[r2SCAN] Ca2AuIn8 (space group P4/mmm, no. 123): volume per atom = 25.2 Å³ per atom